Calculated properties

Formula & Case & Functional & Average DOS within approximately ±0.2 eV of the Fermi level [states/eV per atom] & Spin polarization near the Fermi level [%] & Maximum atom-resolved spin moment [μB] \\
\hline
TiNbNi2Zn2 & (10-10) film, about 15 Å thick, with Co for the outermost Ni & HSE06 & 0.411 & 0.55 & 1.858 \\